CdI2-type SiS2 in P-3m1 | r2SCAN+D3(BJ) | compression modulus 47 GPa